Computed values

DFT (r2SCAN) run on ordered Ti0.5Hf0.5N (No. 166), at p = 8 GPa finished: mean density of states in a window of roughly ±0.2 eV centred on EF = 0.375 states/eV per atom, mean magnitude of the group velocity on the Fermi surface = 6.716 10⁵ m/s
hybrid DFT (HSE06) run on Cd2SnO4 (No. 70) finished: computed band gap = 1.9 eV
optB86b-vdW run on VWAs2 (No. 26) finished: computed band gap = 0.0 eV
vdW-DF2 run on SnGe6S2Se5 (No. 12) (remark: doubtful: it includes the strain energy of another functional's geometry) finished: heat of formation = -0.2 eV atom⁻¹
rVV10 run on C6H14N2Te10 (No. 2), -2.4% axial strain along [100] at fixed cross-section finished: average nearest-neighbour interatomic distance = 1.529 Å, shortest center-to-vertex distance in the H coordination polyhedron = 1.101 Å, maximum first-shell H–neighbour separation r_max = 1.742 Å
DFT (r2SCAN) run on NaAu3MnTe4 (No. 215), in the NaAu3TiTe4 lattice finished: computed band gap = 0.0 eV
DFT (PBEsol) run on Ta7W (R-3m) finished: volume per atom = 17 Å³ per atom
DFT (PBEsol) run on CrV2WN4 (P3m1), P3m1 order with 9% unlike pairs finished: volume per atom = 9 Å³ per atom
DFT (PBEsol) run on Zr3NbTa6Si8 (P1) finished: mean density of states in a window of roughly ±0.4 eV centred on EF = 0.420 states/eV per atom
BEEF-vdW run on U2Co3Si (P63/mmc) finished: magnetic moment = 0.3 μ_B/atom
MACE-MPA-0 (machine-learned potential) run on AlBPSb (Pm) (remark: without LO-TO splitting) finished: ω_max(Γ) = 503 1/cm
DFT (r2SCAN) run on Na2CuBi3ZrS8 (No. 12) finished: heat of formation = -0.9 eV atom⁻¹
MACE-MPA-0 (machine-learned potential) run on CrGaF6 (No. 143) finished: incompressibility = 37 GPa
hybrid DFT (HSE06) run on GeSi4C4Sn (No. 82) finished: computed band gap = 1.7 eV
DFT (r2SCAN) run on Mg2AgF5 (Cmcm), -1% biaxial strain in the (001) plane finished: strain energy Es = 1.056 meV/atom, direction-averaged in-plane stress σip (positive for tension) = -1.382 GPa
PBEsol+DMFT run on CoNiRu6 (No. 65) finished: computed band gap = 0.0 eV